Computed values

α-cristobalite SiO2(101) with 4.9 single silanols per nm², band of the O-H stretch of hydrogen-bonded OH bonded to Si (one mode per cell) at the reacting site before the step O-Ru(C5H5)* + H2O → O-Ru(OH)* + CpH (earlier: RuCp2 binds at O-H and loses Cp as CpH), 1.6 nm² cell by r2SCAN+rVV10 -> mean bond length ⟨r⟩ of the stretching bonds 0.977 Å, Cartesian IFC between the bonded atoms in the bond direction 43.5 eV/Å², H-bond contact distance between H and O 2.10 Å